DFT results

With PBEsol, we obtain for Au2PdPt12 in C2/m an energy relative to the composition-weighted average of Pt4Pd and Pt4Au in their R-3m forms of -3.951 meV atom⁻¹.